Compound & Space group & Theory & Remark & Result \\
\hline
InRh4Mg5 & P4/mmm, No. 123 & r2SCAN meta-GGA & - & imaginary part of the interband dielectric function at 0.5 eV 72; imaginary part of the interband dielectric function at 0.75 eV 50; imaginary part of the interband dielectric function at 1 eV 36; imaginary part of the interband dielectric function at 1.25 eV 18; imaginary part of the interband dielectric function at 1.5 eV 17; imaginary part of the interband dielectric function at 2 eV 14 \\
calcite (CaCO3) & - & r2SCAN meta-GGA & - & minimum carbon–oxygen bond distance d_min 1.29 Å; minimum calcium–oxygen bond distance d_min 2.36 Å \\
Cs2ReF6 & P-3m1 & r2SCAN meta-GGA & - & Vzz at the Cs nucleus 0.34 ×10²¹ V/m²; quadrupole asymmetry parameter for cesium 0.01; magnitude of e²qQ/h at the Cs site 0.028 MHz; highest NQR transition frequency for Cs 0.006 MHz; Vzz at the Re nucleus 5.50 ×10²¹ V/m²; quadrupole asymmetry parameter for rhenium 0.00 \\
Bi6In5 & Immm, No. 71 & r2SCAN+rVV10 & - & ⟨q_Bader⟩(In) 0.16 e; ⟨q_Bader⟩(Bi) -0.13 e \\
C10H10N2O4 & P21/c, No. 14 & r2SCAN+rVV10 shifted to the HSE06 gap & - & zero-frequency electronic refractive index 1.69; ε_inf 2.86; n(589 nm) 1.74; optical birefringence (λ → ∞) 0.283; double refraction for 589 nm light 0.346; Abbe's number 19 \\
Au6CuPt & P4/mmm, No. 123 & r2SCAN meta-GGA & metallic, and in good metals electrons carry most of the heat & Pugh's ductility index (B/G) 6.72; longitudinal elastic wave velocity (vl) 3.33 km/s; shear wave velocity 1.17 km/s; average sound speed v_avg 1.33 km/s; ΘD 156 K; minimum phonon thermal conductivity 0.49 W/m-K \\
IrZrMgSc & F-43m, No. 216 & r2SCAN meta-GGA & - & scandium 3d occupation number per atom 1.9; barycentre of the filled part of the Sc 3d band referenced to the Fermi energy -2.27 eV; zirconium 4d occupation number per atom 3.4; barycentre of the filled part of the Zr 4d band referenced to the Fermi energy -2.18 eV; iridium 5d occupation number per atom 8.0; barycentre of the filled part of the Ir 5d band referenced to the Fermi energy -3.11 eV \\
Ba2CaB2O6 & R-3m, No. 166 & r2SCAN shifted to the HSE06 gap & - & refractive index for 589 nm light polarised normal to the c axis 1.82; refractive index at 589 nm for light polarized along c 1.73 \\
BaPdIn3 & Cmcm & r2SCAN meta-GGA & - & magnitude of e²qQ/h at the Pd site 53.7 MHz; highest NQR transition frequency for Pd 15.4 MHz \\
Bi4Pd15Ca & P4/mmm, No. 123 & r2SCAN meta-GGA & - & R at λ = 450 nm 62 %; R at λ = 550 nm 64 %; R at λ = 633 nm 66 %; R at λ = 650 nm 66 % \\
Pd2Fe & I4/mmm, No. 139 & r2SCAN meta-GGA & - & plasma frequency 5.87 eV; root mean square (RMS) electron velocity on the Fermi surface 6.21 ×10⁵ m/s; ρ0λ product 11.5 ×10⁻¹⁶ Ω m²; minimum unscreened plasma frequency 5.73 eV; ħω_p (max) 5.95 eV; electrical resistivity times electron mean free path (ρ·λ) for transport along the best axis 10.9 ×10⁻¹⁶ Ω m² \\
Zn3Au2Ba2 & C2/m, No. 12 & r2SCAN meta-GGA & - & shear elastic modulus 16.9 GPa; modulus of elasticity in tension 45.7 GPa; Poisson ratio (ν) 0.35; density 8.22 g/cm3; modulus of hydrostatic compression 49.6 GPa; A^U 0.67 \\